Calculated properties

As_Si–H complex near the interface of HfO2/SiO2 on Si0.75Ge0.25(001) strained to Si, 3.1 Å from interface 1 into the Si0.75Ge0.25, whose upper (001) face abuts SiO2; HISS (remark: one site in one model; shallow levels aren't counted; the passivant doesn't stay bonded at the defect); stable charge state at the VBM of Si0.75Ge0.25 2 e; q(E_F = E_CBM), Si0.75Ge0.25 0.00 e
a Si vacancy near the interface of SiO2 on Si0.75Ge0.25(001) strained to Si, 7.8 Å into the Si0.75Ge0.25 from interface 1, at a site bonded to 1 Ge + 3 Si; HSE (remark: one site in one model; shallow levels aren't counted); stable charge state at the VBM of Si0.75Ge0.25 0.00 e; q(E_F = E_CBM), Si0.75Ge0.25 -2 e